Simulation summary

When the (001) surface of TiV3 in Cmcm (10.5 Å film) is calculated with HSEsol (remark: doubtful: it includes the strain energy of another functional's geometry), the specific surface energy is 2.45 J m⁻².
We ran PBEsol on a (010)-oriented surface of orthorhombic Ag5Cu4 in Fmmm, #69 (6.1 Å film) and found that its WF is 4.55 eV.
We ran HSE06 on a (100)-oriented surface of tetragonal AgCd2GaS4 in I-42m, #121 (11.5 Å film) and found that its ionization potential is 6.95 eV.
We ran HSE06 on a (100)-oriented surface of orthorhombic SbSnTi in Fddd, #70 (8.2 Å film) and found that its calculated energy gap is 0.00 eV.